Fe6Pt5Ni [Immm] by r²SCAN => average volume per atom 14 Å3/atom